Calculated properties

When NaGeSb in P6_3mc, hexagonal ((0001) in-plane biaxial strain of +2%) is calculated with r2SCAN+SOC, the strain energy per atom is 5.455 meV/atom and the average of the two in-plane principal stresses (tension taken as positive) is 1.469 GPa.
When chalcopyrite BeGeN2 ((001) in-plane biaxial strain of +2.4%) is calculated with DFT-PBEsol, the strain energy per atom is 10.45 meV/atom and the average of the two in-plane principal stresses (tension taken as positive) is 7.559 GPa.